First-principles data

We ran ωB97X-D3(BJ) on gaseous NbF5(thf)⁻ (doublet, anion of: pentafluoro(tetrahydrofuran)niobium) and found that its largest F–Nb–O bond angle is 179 degrees.